* ZnIn2SnO6 (R3, No. 146), +2.4% uniaxial strain along [0001]: GGA-PBEsol (remark: doubtful) ε(0) 15.0
* chalcopyrite ZnSiP2 (I-42d): r²SCAN ε(0) 11.2 [experiment: static permittivity 11.2]
* LiYS2 (P-3m1, No. 164): SOGGA ε(0) 19.1
* ordered La2Se2.5S0.5 (Pm, No. 6): GGA-PBEsol (remark: doubtful) ε(0) 17.2